Mg2CdZnTe4 (Amm2, No. 38) by HLE16 => calculated direct band gap 2.303 eV
Pb3Sn3SeS5 (Cm, No. 8), -0.75% isotropic strain within the (100) plane by r2SCANh => calculated direct band gap 1.286 eV